HSE06 run on monoclinic hafnium dioxide, Y_Hf–H_i center, charge -1, spin 1/2, about C1 symmetry, nucleus: Hf with 7 O at 2.12 to 2.24 Å and 1 H at 2.33 Å, with the most spin (remark: hardly checked against measurements for such a metal; this charge is never the stable one; the orbital term is left out, and may be large; the isotropic part lacks core polarization) finished: ¹⁷⁷Hf isotropic hyperfine parameter a_iso = -15.1 MHz, ¹⁷⁷Hf anisotropic hyperfine parameter b (A∥ = a + 2b) = 7.44 MHz